DFT results

compound & symmetry & case & method & remark & result \\
\hline
scandium trialuminide & Pm-3m, No. 221 & AuCu₃-type structure, shear strain on (110) in [001], with all other stresses allowed to relax & r2SCAN meta-GGA & past the first instability in r2SCAN & strain normal to the plane (at 24.5% shear strain) 3.3 %; strain normal to the plane (at 28% shear strain) 4.4 %; strain normal to the plane (at 31.5% shear strain) 5.9 %; strain normal to the plane (at 35% shear strain) 8.0 %; strain normal to the plane (at 38.5% shear strain) 11.2 % \\
wurtzite GaN & P63mc & In on Ga's site next to Mn on Ga's site, charge +1, spin 3/2, about C1 symmetry, nucleus: In with 4 N at 2.09 to 2.16 Å, part of the defect, 3.21 Å from the atom with the most spin & PBEsol on HSE06 geometries & - & quadrupole coupling eQVzz/h of ¹¹⁵In 115 MHz; net spin on the atom (in its Voronoi cell) 0.009 electrons \\
H_i near the a-HfO2/a-Al2O3 interface & - & site in a-Al2O3 at 1.1 Å from interface no. 1, bound to 1 O in the +1 state and to 1 Al plus 1 Hf in the -1 state & HSE06 hybrid DFT & one site in one model; a metastable level; its depth differs with its charge; this method missed its lab check & transition level above valence band of amorphous HfO2 (+1/0) 5.33 eV; transition level below conduction band of amorphous HfO2 (+1/0) 0.22 eV; transition level above valence band of amorphous Al2O3 (+1/0) 5.44 eV; transition level below conduction band of amorphous Al2O3 (+1/0) 0.00 eV \\
shorted Hf0.5Zr0.5O2-based FeCAP (Pca21 phase, (111) orientation) with Pt(111) electrodes & - & 6 cation planes thick, ordered alloy, fcc Pt strained to fit the film, abrupt single-domain model, polarization counted from cubic fluorite, with 1/2 O removed and 1/2 N added for each outermost cation at its top interface & LDA on r2SCAN+rVV10 geometries & not checked against measurements; an electrode reconstructed; such voltages were far off in lab checks, mostly with the wrong sign & built-in voltage (top electron barrier minus bottom, at zero displacement field) -0.19 V \\
titanium & P63/mmc, No. 194 & isolated 5.1 nm thick (0001) slab, 22-layer slab & r2SCAN meta-GGA & not checked against measurements; magnetic here, unlike the bulk, perhaps spuriously & excess energy over the bulk crystal (0 K) 0.084 eV/atom; excess energy per nominal surface area (0 K) 1.98 J/m² \\
amorphous phase of In-Ga-Zn-O with 3:2:1 cation stoichiometry & - & O atom (bonded to 2 In and 1 Ga; 2.78 Å from the defect) at an O vacancy holding two H (charge +2; as one H on metal and a hydroxyl; the missing O was bonded to 2 In and 2 Ga; nearest metals Ga at 1.7 Å, In at 2.3 Å, In at 2.4 Å, Ga at 2.6 Å and In at 3.5 Å) & r2SCAN meta-GGA & not checked against measurements; a learned potential made the glass; without the cell's charged background, about 0.2 eV higher per unit of positive charge; with the core hole its sign may differ & initial-state O 1s binding-energy shift (relative to its element's mean in the defect-free film) -0.31 eV; initial-state O 1s binding-energy shift (relative to the same atom without the defect) 0.23 eV \\
bare monoclinic-phase HfO2 (001) substrate & - & Zn atom (bonded to 2 C, and to 2 O of the surface) of intact adsorbed ZnEt2, coverage = 0.95/nm2 & PBEsol ΔSCF on r2SCAN+rVV10 geometries & not checked against measurements; the surface is metastable, as it has a lower form & core-level Zn 2p3/2 binding-energy shift (relative to Zn bonded to 2 C in gaseous ZnEt2) -1.56 eV \\
the reaction HCOOH* → HCO* + OH* on Ru(10-15) precovered with 1.8 (EtCp) per nm² & - & 1.69 nm² cell & r2SCAN+rVV10//rev-vdW-DF2 & not checked against measurements; an adsorbed state may be short-lived & reaction energy (each species adsorbed separately) -0.85 eV \\
self-trapped holes (a peroxide at charge +2) in amorphous In-Ga oxide (In:Ga = 1:5) & - & - & HSE06 (relaxed in HSE06) & a learned potential made the glass; not checked against measurements, and a related check on crystals missed & standard deviation over sites at the top of the valence band of the transition level (+2/0) 0.16 eV; standard deviation over sites at the top of the valence band of the transition level (+2/+1) 0.25 eV; standard deviation over sites at the top of the valence band of the transition level (+1/0) 0.12 eV; standard deviation over sites at the top of the valence band of the transition level above valence band (+2/0) 0.12 eV; standard deviation over sites at the top of the valence band of the transition level above valence band (+2/+1) 0.22 eV; standard deviation over sites at the top of the valence band of the transition level above valence band (+1/0) 0.08 eV \\
shorted TiC/PbZr0.5Ti0.5O3/TiC ferroelectric capacitor (tetragonal P4mm film, all layers (001)-oriented) & - & 17 cation planes thick, ending in (Zr,Ti)O2, ordered alloy, rock-salt TiC strained to fit the film, abrupt single-domain model & LDA on r2SCAN+rVV10 geometries & not checked against measurements; the electrode is strained by up to 7.7%; carriers spilled into the film in r2SCAN+rVV10, so barriers and fields reflect a pinned band edge, not the interface & out-of-plane electric field in the film (negative if it opposes the polarization) -3.1 MV/cm \\
bare p(2x2) Ge(100) slab with buckled Ge–Ge dimers & - & band of the Mo-O stretch of O bonded to Ge and Mo (one mode per cell) at the reacting site after the step MoO2Cl2 → MoO2Cl* + Cl*, supercell cross-section 1.3 nm² & r2SCAN+rVV10 & the product may have lower forms & harmonic wavenumber 697 cm-1 \\
amorphous phase of In-Ga-Zn-O with 1:4:1 cation stoichiometry & - & O atom (bonded to 1 In and 2 Ga; 3.08 Å from the defect) at an O vacancy (charge 0; the missing O was bonded to 1 In and 3 Ga; nearest metals Ga at 1.5 Å, Ga at 2.0 Å, Ga at 2.4 Å, In at 2.5 Å and Ga at 3.2 Å) & HSE06 on r2SCAN geometries & such values missed their lab check; a learned potential made the glass & quadrupole coupling C_Q of ¹⁷O 5.89 MHz \\
boron arsenide & F-43m, No. 216 & interstitial oxygen at the 90° Shockley partial with an arsenic core, Burgers vector 1/6⟨112⟩, line along ⟨110⟩, glide plane (111), core structure: glide set, with the double-period reconstruction, one defect per 13.5 Å of line & HSE06 on r2SCAN geometries & not checked against measurements & most stable charge state (at the core, Fermi level 46% of the way up the gap) -2 e; most stable charge state (in the bulk, Fermi level 46% of the way up the gap) 0.00 e \\
SiO2 (amorphous, densified) & - & reaction Si-O + NH3 → Si-NH2 + H-O of one molecule with one Si-O bond, before reaction, molecule next to a 1.62 Å scissile bond chosen as representative, where the attacked silicon has 4 O ligands and the leaving oxygen binds 2 Si at 125° to the bond & r2SCAN+rVV10 & the glass is a bond-switching model; other bonds change too & Bader charge of the attacked Si 3.27 e; Bader charge of the leaving O -1.62 e; Bader charge of the molecule's N -1.34 e; Bader charge of the transferred H 0.47 e \\
cobalt disilicide & Fm-3m, No. 225 & V_Co–O complex & r2SCAN+rVV10 on rescaled r2SCAN geometries & not checked against measurements & log10 of the vacancies per host atom needed to trap half of the O (100 °C) -16.4; log10 of the vacancies per host atom needed to trap half of the O (400 °C) -9.1; log10 of the vacancies per host atom needed to trap half of the O (800 °C) -5.7 \\
4H-silicon carbide & P63mc, No. 186 & pair made of Cl incorporated on the C sublattice and Sc incorporated on the Si sublattice (ClC–ScSi), 4H polytype, charge -1, spin 1/2, on the hexagonal site of C and the quasi-cubic site of Si, about C1 symmetry, nucleus: Si with 4 C at 1.88 to 1.89 Å and 1 Si at 2.63 Å, 2.63 Å from the atom with the most spin & HSE06 hybrid DFT & rough, as it's sensitive to the k-mesh; the isotropic part lacks core polarization & principal ²⁹Si hyperfine value (smallest in size) -40.5 MHz; principal ²⁹Si hyperfine value (middle in size) -40.7 MHz; principal ²⁹Si hyperfine value (largest in size) -45.1 MHz \\